DFT results

1. a-GeSe, reaction Ge-Ge + HF → Ge-F + H-Ge of one molecule with one Ge-Ge bond, mean over 3 typical bonds: r2SCAN+rVV10 (remark: this method missed its lab check on reaction energies; a learned potential made the glass; many such bonds gave no path) reaction energy (from the free gas and the empty glass, negative if favourable) 0.25 eV